{"formula": "Ti", "sg": "P63/mmc", "case": "interstitial Ar, most stable site, Ar next to 6 Ti, Ar taken from Ar gas", "xc": "r²SCAN+rVV10 on rescaled r²SCAN geometries", "remark": "not checked against measurements", "dissolution energy neglecting zero-point vibrations [eV]": 5.96, "solution energy including r2SCAN zero-point energy [eV]": 6.01}
{"formula": "PtAl2", "sg": "Fm-3m", "case": "one P atom captured by the Al monovacancy, P next to 4 Pt and 6 Al, including the vacancy's formation, P taken from PH3 with release of H2, removed Al referred to the pure element", "xc": "PBEsol on rescaled r²SCAN geometries", "remark": "not checked against measurements", "dissolution energy neglecting zero-point vibrations [eV]": 0.62, "solution energy including r2SCAN zero-point energy [eV]": 0.43}
{"formula": "AuAl2", "sg": "Fm-3m", "case": "one Br atom captured by the Al monovacancy, Br next to 4 Au and 6 Al, including the vacancy's formation, Br taken from HBr with release of H2, removed Al referred to the pure element", "xc": "r²SCAN+rVV10 on rescaled r²SCAN geometries", "remark": "not checked against measurements", "dissolution energy neglecting zero-point vibrations [eV]": 2.72, "solution energy including r2SCAN zero-point energy [eV]": 2.72}
{"formula": "TiSi", "sg": "Pnma", "case": "In(Si), rich limits set by the pure elements or spontaneous vacancies, ignoring other compounds", "xc": "RPBE on r²SCAN geometries", "remark": "not checked against measurements", "heat of solution of bulk indium at the Ti-rich limit [eV]": 0.88, "heat of solution of bulk indium at the Si-rich limit [eV]": 2.36}
{"formula": "amorphous-phase La2Si2O7", "case": "one N2 molecule, at one cell's lowest site, centred 1.54 Å from the nearest atom of the undisturbed glass, closest contact N to La 2.73 Å", "xc": "PBE0-D3(BJ) on r²SCAN+rVV10 geometries", "remark": "not checked against measurements; a learned potential made the glass; bonds of the glass change", "binding energy of the dissolved species in the host (free gas as zero, negative if bound) [eV]": 0.26}
{"formula": "Nb2N", "sg": "P-31m", "case": "Ga on Nb's site, rich limits set by the pure elements or spontaneous vacancies, ignoring other compounds", "xc": "RPBE on r²SCAN geometries", "remark": "not checked against measurements", "heat of solution of bulk gallium at the Nb-rich limit [eV]": 2.17, "heat of solution of bulk gallium at the N-rich limit [eV]": 0.95}
{"formula": "NiSi2", "sg": "Fm-3m", "case": "Cr(i)", "xc": "r2SCAN", "remark": "not checked against measurements", "heat of solution of Cr from bulk chromium [eV]": 0.30}
{"formula": "CoSi2", "sg": "Fm-3m", "case": "Cr(Si)", "xc": "optB86b-vdW on r²SCAN geometries", "remark": "not checked against measurements", "defect formation energy of dissolved Cr, chemical potentials fixed by bulk Cr and bulk Si [eV]": 0.63}
{"formula": "MoP", "sg": "P-6m2", "case": "Bi(Mo)", "xc": "PBEsol on r²SCAN geometries", "remark": "not checked against measurements", "defect formation energy of dissolved Bi, chemical potentials fixed by bulk Bi and bulk Mo [eV]": 5.98}
{"formula": "ScAl", "sg": "Pm-3m", "case": "Zr(Sc)", "xc": "r2SCAN", "remark": "not checked against measurements", "defect formation energy of dissolved Zr, chemical potentials fixed by bulk Zr and bulk Sc [eV]": 0.25}
{"formula": "Co", "sg": "Fm-3m", "case": "interstitial P, ferromagnetic, most stable site, P next to 6 Co, P taken from P2 gas", "xc": "RPBE", "remark": "not checked against measurements", "dissolution energy neglecting zero-point vibrations [eV]": 0.67, "ZPE-corrected solution energy [eV]": 0.73}
{"formula": "Mo", "sg": "Im-3m", "case": "Cd on Mo's site", "xc": "RPBE on r²SCAN geometries", "remark": "not checked against measurements", "heat of solution of Cd from bulk cadmium [eV]": 1.74}
{"formula": "MoN", "sg": "Pnma", "case": "one Cl atom captured by the Mo monovacancy, Cl next to 5 Mo and 6 N, host N displaced off the lattice sites, including the vacancy's formation, Cl taken from HCl with release of H2, removed Mo referred to the pure element", "xc": "RPBE on rescaled r²SCAN geometries", "remark": "not checked against measurements; the defect's cell may have distorted, which slightly raises its energy", "dissolution energy neglecting zero-point vibrations [eV]": 5.68, "solution energy including r2SCAN zero-point energy [eV]": 5.69}
{"formula": "RuTi", "sg": "Pm-3m", "case": "Ir(Ru), rich limits set by the pure elements or spontaneous vacancies, ignoring other compounds", "xc": "r2SCAN", "remark": "not checked against measurements", "heat of solution of bulk iridium at the Ru-rich limit [eV]": -0.44, "heat of solution of bulk iridium at the Ti-rich limit [eV]": -2.14}
{"formula": "one extra Co atom in carbon-doped silicon oxide (SiCOH) with a 1:3 methyl-to-Si ratio", "case": "charge +2, Fermi level at mid-gap, mean over cells' lowest sites", "xc": "HSE06 on r²SCAN geometries", "remark": "not checked against measurements; the glass is a bond-switching model", "incorporation energy relative to an isolated Co atom [eV]": -0.37}
{"formula": "additional cobalt atom in the amorphous Ge2As3Se5 matrix", "case": "charge +3, Fermi level at mid-gap, mean over cells' lowest sites", "xc": "HSE06 on r²SCAN geometries", "remark": "not checked against measurements; a learned potential made the glass; an electronic state is unsure; the guest binds to a flaw of the glass in some cells; charge or spin leaves the guest in some cells", "incorporation energy relative to an isolated Co atom [eV]": -1.35}